Simulation summary

Crystal, System, Functional, Remark, Quadrupole coupling C_Q of ¹⁷O [MHz], Field-gradient asymmetry η
non-crystalline InGaZnO₄ formed by cooling at 270 kelvin per picosecond, "O atom (bonded to 2 In and 1 Ga; 3.17 Å from the defect) at an O vacancy holding one H (charge +1; as H on metal; the missing O was bonded to 2 In and 2 Zn; nearest metals In at 1.9 Å, In at 2.4 Å, Zn at 2.8 Å, Zn at 2.8 Å and Zn at 3.0 Å)", DFT-r2SCAN, such values missed their lab check; a learned potential made the glass, 5.93, 0.38